## ScZr2Zn6 in P6/mmm, (10-10) surface, 19.2 Å film
DFT (LDA) results
E_vac − EF: 4.58 eV

## ordered Ba0.5Sr0.5Sn0.5Ge0.5N2 in I-4, No. 82
B1WC results
theoretical band gap: 2.98 eV

## PdTi, (100)-oriented film, thickness of about 11 Å, with substitution of the outermost Pd by Au
optB88-vdW results
electronic density of states near the Fermi level (within about 0.2 eV): 1.405 states/eV per atom

## MoNb5 in P4/mmm, No. 123
MACE-MPA-0 (machine-learned potential) results
E_f: -0.04 eV atom⁻¹

## HPN2 in P212121, No. 19, (100) surface, film thickness 7.0 Å
WC results
theoretical band gap: 1.96 eV

## ordered CsCuCdSe0.5S1.5 in Cm, No. 8
PET-OMAD-S (machine-learned potential) results
V/N: 26.6 Å3/atom

## AlGa4Y in Pmma, No. 51
DFT (r2SCAN) results
electronic density of states near the Fermi level (within about 0.4 eV): 0.332 states/eV per atom

## BaTeS3 in Pnma, (001) surface, 5.5 Å film
HISS results
electron affinity (EA): 2.32 eV

## Nb5IrRh4 in P4/mmm
DFT (PBEsol) results
electronic density of states near the Fermi level (within about 0.2 eV): 0.814 states/eV per atom
Hill shear modulus: 93.30 GPa
isotropic Young's modulus in the Voigt–Reuss–Hill (VRH) scheme: 249.0 GPa
C11: 403.9 GPa
C12: 143.8 GPa
C13: 187.7 GPa

## Sr2SiO4 in Fddd, (010) surface, 5.1 Å film
DFT (PBEsol) results
theoretical band gap: 2.83 eV

## Pd8Zn2P in P4/mmm, neutral Pd-on-Zn antisite, 44-atom cell
DFT (r2SCAN) results
electronic density of states near the Fermi level (within about 0.4 eV): 0.626 states/eV per atom

## Al4CuRu4Nb in Amm2, No. 38
hybrid DFT (HSE06) results
remark: doubtful: it includes the strain energy of another functional's geometry
E_f: -0.78 eV atom⁻¹

## Pt10GeSi4 in C2/m, Cu substituting for Pt (next to 1 Ge, 6 Pt and 3 Si), 10% Cu
DFT (r2SCAN) results
electronic density of states near the Fermi level (within about 0.4 eV): 0.284 states/eV per atom

## Ag8Ge in I4/mmm, No. 139, (100) surface, film thickness 4.3 Å
DFT (r2SCAN) results
remark: doubtful
electronic density of states near the Fermi level (within about 0.2 eV): 0.372 states/eV per atom

## ordered Y3Sc0.5Al0.5N4 in R-3m, No. 166, Al_N[0] center (site 2 of 4), 48-site supercell
DFT (r2SCAN) results
remark: doubtful: the moment doesn't fit the electron count, so bands are partly filled on this k-mesh
total magnetic moment per cell: 0.743 Bohr magnetons
maximum local spin moment: 0.183 Bohr magnetons

## Nb2TaGe6 in C222, No. 21, (001) surface, film thickness 13.5 Å
r²SCAN+D3(BJ) results
electronic density of states near the Fermi level (within about 0.2 eV): 0.620 states/eV per atom

## Si2Te3 in P-31m, sheet, 3 layers
DFT (LDA) results
theoretical band gap: 0.00 eV
experimental value: bulk Si2Te3 (hexagonal, P-31c): band gap = 1.89 eV

## CuCoFe2N in P4/mmm, No. 123, P_N center, site fraction 1/8
DFT (PBEsol) results
electronic density of states near the Fermi level (within about 0.4 eV): 0.962 states/eV per atom
spin polarisation near the Fermi level: -32.59 %
total magnetic moment per cell: 37.6 Bohr magnetons
maximum local spin moment: 2.048 Bohr magnetons

## Au2MgCaBa in I-4m2, No. 119, Cd_Mg center, site fraction 1/5
r²SCAN+SOC results
electronic density of states near the Fermi level (within about 0.4 eV): 0.576 states/eV per atom

## Cd8SSe2Te5 in Pmm2, neutral Cd vacancy (next to 2 Se and 2 Te), 32-atom cell
hybrid DFT (HSE06) results
remark: doubtful: the moment doesn't fit the electron count, so bands are partly filled on this k-mesh
theoretical largest Eg near the Fermi energy: 0.869 eV
theoretical HOMO-LUMO energy gap ΔEHL: 0.000 eV
total magnetic moment per cell: 1.5 Bohr magnetons
maximum local spin moment: 0.399 Bohr magnetons

## AlGaZn2Ca in I-4m2, No. 119, In_Zn center, site fraction 1/10
hybrid DFT (HSE06) results
electronic density of states near the Fermi level (within about 0.4 eV): 0.259 states/eV per atom

## Sn4PbSeTe4 in I4/mmm, No. 139, (100) surface, film thickness 8.8 Å
LAK results
VBM depth below vacuum: 4.43 eV

## GaInAuCa in C2/m, No. 12
DFT (r2SCAN) results
electronic density of states near the Fermi level (within about 0.2 eV): 0.293 states/eV per atom

## AlPdZrLi in F-43m, No. 216, Y_Zr center, site fraction 1/8
WC results
remark: doubtful: it includes the strain energy of another functional's geometry
substitution energy: 0.39 eV

## MnY2Se4 in Fd-3m, No. 227
r²SCAN+rVV10 results
maximum local spin moment: 4.478 Bohr magnetons

## ReMoS4 in Pm, No. 6, free-standing 2D crystal, number of layers: 1
rev-vdW-DF2 results
theoretical minimum vertical band gap: 0.624 eV

## NiCo2TiSi5 in P3m1, No. 156, Ni_Co[0] center (next to 5 Si and 3 Ti), 36-site supercell
DFT (r2SCAN) results
mean radial shift ⟨Δr⟩ of the defect's first neighbours (negative if inward): 0.020 angstrom
greatest distance moved by any host atom: 0.031 angstrom

## AlZr3C2 MAX phase, Ti_Zr center (3-fold site), site fraction 1/24
hybrid DFT (HSE06) results
substitution energy: 0.16 eV

## Ag2HgI4 in I-4, neutral Ag vacancy (site 1 of 2), 35-atom cell
DFT (r2SCAN) results
mean radial shift ⟨Δr⟩ of the defect's first neighbours (negative if inward): -0.127 angstrom
greatest distance moved by any host atom: 0.143 angstrom

## AlTiZr2 in Fm-3m, No. 225, (110) surface, film thickness 4.8 Å
r²SCAN+D3(BJ)-ATM results
net spin moment: 0.99 Bohr magnetons per atom

## CoSI in C2/m, No. 12, free-standing 2D crystal, number of layers: 1
rev-vdW-DF2 results
theoretical minimum vertical band gap: 0.550 eV

## hexagonal MnCoGe in P63/mmc, Al substituting for Ge, 1 in 12
DFT (PBEsol) results
electronic density of states near the Fermi level (within about 0.4 eV): 0.784 states/eV per atom
spin polarisation near the Fermi level: -11.50 %
total magnetic moment per cell: 34.78 Bohr magnetons
maximum local spin moment: 2.542 Bohr magnetons